compound	symmetry	system	theory	result	lab value
Os₃Pd/Os(0001) surface at 100 Pa and 150 °C	-	-	PBE	lowest exchange energy E_ex with the second layer 1.20 eV; ΔE‡(O + H) 1.72 eV; ΔE‡(OH + H) 0.96 eV; cleaning time (log10 of the value in seconds) 6.64	-
tetragonal Nb₄N₃	-	-	GGA-PBE	mass density 8.19 g/cm^3; signed distance to the hull of all other phases (positive above) 54 meV atom⁻¹; E_coh per atom 7.25 eV per atom; DOS at E_F 0.41 per eV per atom	NbN0.75 (alloy, tetragonal, I4/mmm): density = 8.32 g/cm³ (300 K, 42.9 at.% N)
chalcopyrite copper gallium telluride	-	-	HSE	calculated E_g 1.3 eV	band gap = 1.18 eV (chalcopyrite)
NaInSe2	R-3m	-	r2SCAN+rVV10	formation energy -1.0 eV per atom	-
gudmundite (FeSbS)	-	-	GGA-PBEsol	calculated E_g 0.6 eV	-
HfO2: monoclinic HfO2 with 1 C and 2 N added, and 2 O removed, structure 1ce7e3	-	-	r²SCAN	energy difference ΔE with respect to the starting configuration -1.47 eV	-
PbRh₆Ge₃Sb	P-6m2	-	r²SCAN	mass density 10.83 g/cm^3; E_coh per atom 4.95 eV per atom; DOS at E_F 0.578 per eV per atom	-
orthorhombic CsPbCl3	Pnma	S on Cl's site	r2SCAN+rVV10, against HSE06's band edges	ionisation energy of the defect's deepest level with respect to the closer band edge 1.03 eV; donor transition level below the conduction band minimum 3.14 eV; acceptor energy level E_A measured from the top of the valence band 1.03 eV	-
10^19.05 cm⁻³ Na-doped SnS from growth at 350 °C and anion share 1	-	-	HSE (33% exact exchange) defect energies in mass action	log10 of the hole concentration in cm⁻³ 19.05; log10 of the number of compensating elementary charges per cm³ 13.43; chemical potential excess over saturation -0.0510 eV	-
La3PbO	Pm-3m	-	r²SCAN	net magnetization 0.0 μB/atom	-
KVO₃·H₂O	P2₁	-	r²SCAN	mass density 2.54 g/cm^3; signed distance to the hull of all other phases (positive above) 25 meV atom⁻¹; E_coh per atom 4.65 eV per atom	-
neodymium(III) arsenate	P6₂22	-	r²SCAN	volume 17 A^3/atom	-
AgBa	Pnma	(201)-oriented surface	r²SCAN	surface energy σ 0.5 J/m2	-
BaCuGe	P63/mmc	-	r2SCAN+rVV10	formation energy -0.4 eV per atom	-
aluminium oxyiodide	Pca2₁	-	r2SCAN+D4	mass density 4.12 g/cm^3; signed distance to the hull of all other phases (positive above) 82 meV atom⁻¹	-
InSc₄AgS₈	F-43m	-	GGA-PBEsol	volume 21 A^3/atom	-